Compound, Space group, Functional, Remark, Highest optical phonon frequency at Γ [cm-1]
LaAu2Zn2, "I4/mmm, #139", r2SCAN, without LO-TO splitting, 162